First-principles data

## amorphous InGaZnO4, O atom (neighbours Ga at 1.93 Å (which has 4 O), Zn at 2.01 Å (5 O), Zn at 2.06 Å (4 O), In at 2.23 Å (6 O); 3.59 Å from the defect) at an O vacancy (charge +2; the missing O was bonded to 1 In and 3 Zn; nearest metals Zn at 2.0 Å, In at 2.2 Å, Zn at 2.4 Å, Zn at 2.7 Å and Zn at 3.3 Å)
HSE06 on r2SCAN geometries results
remark: such values missed their lab check; a learned potential made the glass; includes a lasting rearrangement of the glass
quadrupole coupling C_Q of ¹⁷O: -2.70 MHz
field-gradient asymmetry η: 0.89